Calculated properties

Compound  Symmetry  System  Method  Result
Mg5CdS6  No. 12  CB electrons  HSE06+SOC  Seebeck coefficient at 600 K (doping 1e+18 per cm³) -543 μV/K; Seebeck coefficient at 600 K (doping 1e+19 per cm³) -347 μV/K; Seebeck coefficient at 600 K (doping 1e+20 per cm³) -163 μV/K; Seebeck coefficient at 600 K (doping 1e+21 per cm³) -43 μV/K
Sr4SiP4  No. 137  absolute temperature 300 K  r2SCAN+rVV10  lattice thermal conductivity within one 100 nm grain (a) 2.2 W/(m K); lattice thermal conductivity within one 100 nm grain (b) 2.2 W/(m K); lattice thermal conductivity within one 100 nm grain (c) 2.2 W/(m K)